| Crystal | System | Functional | Remark | Thermochemical threshold energy at 0 K [eV] |
|---|---|---|---|---|
| reaction Ni(C2H4)(CO)(g) + e⁻ → Ni(CO)⁺(g) + C2H4(g) + 2e⁻ | - | CCSD(T)//ωB97X-D3(BJ) | not checked against measurements; a large triples correction | 9.50 |
| the gas-phase dissociative electron attachment e⁻ + InCl2(dmae) → InCl2⁻ + dmae | dmae: 2-dimethylaminoethoxo | B2GP-PLYP-D3(BJ)//ωB97X-D3(BJ) | not checked against measurements | 0.83 |
| the gas-phase dissociative electron attachment e⁻ + GaMe2(NH2) → GaMe2 + NH2⁻ | - | r2SCAN-D4//ωB97X-D3(BJ) | not checked against measurements | 3.25 |
| gas-phase dissociative ionization e⁻ + HfCp(NH2)3 → HfCp(NH2)2⁺ + NH2 + 2 e⁻ | - | B2GP-PLYP-D3(BJ)//ωB97X-D3(BJ) | not checked against measurements | 9.89 |